Q: What does DD-PBE0 on HSE06 geometries give for Si-site C (C_Si) in β-Si₃N₄ (charge -3, spin 1/2, about C1 symmetry, nucleus: Si with 4 N at 1.72 to 1.74 Å, 2.51 Å from the atom with the most spin) (remark: this charge is never the stable one)?
A: The N↑ − N↓ in the atom's Voronoi cell is 0.007 electrons.

Task: estimate the ωB97M-V//r2SCAN+rVV10 result for the reaction Ga(CH3)2* + F* + Al(CH3)3(g) → Ga(CH3)3* + AlF(CH3)2(g) at a top Ga atom (originally bonded to 5 F) on amorphous GaF3 (1.39 nm² cell) (remark: not checked against measurements; a state may be metastable; one site of one small amorphous model).
Answer: reaction energy of the ligand uptake step -0.56 eV

Task: estimate the r²SCAN result for an In atom (with a share of the trapped electrons; neighbours O at 2.12, 2.14, 2.39 and 2.43 Å; nearest metal Ga at 2.64 Å; 1.92 Å from the defect) at an O vacancy (charge 0; the missing O was bonded to 1 In, 1 Ga and 2 Zn; nearest metals Ga at 1.5 Å, In at 1.9 Å, Zn at 2.4 Å, Zn at 2.5 Å and Zn at 3.6 Å) in reduced-density amorphous InGaZnO₄ (ρ = 5.24 g cm⁻³) (remark: a learned potential made the glass).
Answer: gain ΔNs in sphere-integrated s-state occupation, referenced to the same atom in the defect-free system 0.13

Task: estimate the a collision-limit estimate on ωB97M-V//PBE0-D3(BJ) result for the gas-phase reaction SiF3(NEt2) → SiF3 + NEt2 (remark: not checked against measurements).
Answer: upper bound on log10(k∞/s⁻¹) at 200 °C -29.5, upper bound on log10(k∞/s⁻¹) at 300 °C -21.0 and upper bound on log10(k∞/s⁻¹) at 400 °C -15.0

Task: estimate the ωB97X-D3(BJ) result for gaseous Si2F6⁻ (doublet, anion of: hexafluorodisilane).
Answer: minimum bond length d_min(Si–F) 1.628 angstrom, maximum bond length d_max(Si–F) 1.648 angstrom and Si-Si internuclear distance 2.420 angstrom

Task: estimate the LAK on r2SCAN geometries result for an O atom (bonded to 2 In and 1 Zn at 1.90 to 2.08 Å) in amorphous In-Ga-Zn-O (In:Ga:Zn = 4:2:3) (defect-free, melt-quenched sample 6) (remark: such values missed their lab check; a learned potential made the glass).
Answer: ¹⁷O quadrupolar coupling constant C_Q 5.53 MHz

Task: estimate the r2SCAN with a full core hole result for an O atom (neighbours Ga at 1.87 Å (which has 4 O), In at 2.15 Å (6 O), In at 2.19 Å (6 O); 3.26 Å from the defect) at an O vacancy (charge +2; the missing O was bonded to 1 In and 2 Ga; nearest metals Ga at 1.8 Å, In at 2.3 Å, Ga at 2.7 Å, Ga at 2.8 Å and In at 3.2 Å) in amorphous InGaO_x (In/Ga = 1/1) (remark: such values missed their lab check; a learned potential made the glass; includes a lasting rearrangement of the glass).
Answer: shift in the O K-edge absorption threshold with respect to the same atom without the defect -1.06 eV and E_centroid(with defect) − E_centroid(without defect) for the same atom's O K-edge absorption 0.38 eV

Task: estimate the scalar-relativistic CCSD(T) result for a pair of neutral Al and Nb atoms in vacuum (head-on approach along the lowest potential curve found, at the stated c.m. energy) (remark: not checked against measurements).
Answer: distance of closest approach at 30 eV 1.290 angstrom, distance of closest approach at 100 eV 1.010 angstrom and distance of closest approach at 3000 eV 0.3368 angstrom

Task: estimate the RPBE//r2SCAN+rVV10 result for the etch step CHF3(g) → CF2 (near the surface, with no covalent bond to it) + F (on 1 Sn) + H (on 1 O) (CHF3 breaking its C-F bond) on SnO₂(110) (rutile, P4_2/mnm, clean surface) (lateral cell size: 1.29 nm²) (remark: not checked against measurements; sensitive to the slab's thickness).
Answer: binding energy of the reactant to the surface (negative if bound) 0.08 eV

Task: estimate the LAK result for orthorhombic La₂Li₂Ge₃ (Cmcm) (r2SCAN-relaxed structure, a < c < b).
Answer: ballistic conductance per unit area across the (111) plane 0.110 ×10¹⁵ S/m²

Q: What does B3LYP-D4/C-PCM give for the third transition state in the aqueous cleavage of the Si-N bond of Si(NH2)2F-NHSiH3 (a cluster model of silicon nitride) by F⁻ with NH4⁺ (3 further explicit waters, etchant at 1 mol/L, its parts already together, associative path; at this point: Si-N breaks)?
A: The Si–N distance to the leaving group is 3.107 angstrom and the unsigned wavenumber of the imaginary mode is 51 cm^-1.

Q: What does HSE06 ΔSCF on r2SCAN+rVV10 geometries give for a surface Al atom (bonded to 3 O, and to C of the adsorbate; 0.4 Å above the adsorbate-free surface's top heavy atom; one of 2 alike) beside intact adsorbed AlMe2Cl on bare α-Al₂O₃ (0001) substrate (adsorption density 0.73 nm⁻²) (remark: its lab check passed, but had no case like this; its calibration, in a metal, may not carry over)?
A: The Al 2p3/2 BE (vs. E_vac of the adsorbate-free surface, one-point calibration to experiment) is 78.87 eV.